Within DFT-r2SCAN, β-gallium(011) is found to have a work function of 4.13 eV. When Ga (Cmce) is measured, the work function is 4.32 eV (polycrystal, photoelectric effect).
In2MgSr(110) (Cmcm) was studied in r2SCAN+rVV10, where its work function equals 2.64 eV.